Calculated properties

r2SCAN gives Ni at the Σ5 (210)[001] symmetric tilt grain boundary in fcc Rh (substituting for Rh 1.2 Å from the boundary plane, one solute atom per 0.81 nm²) (remark: this method missed its lab check) a segregation energy from substitutional solution in bulk rhodium (negative when the solute is bound) of -0.18 eV.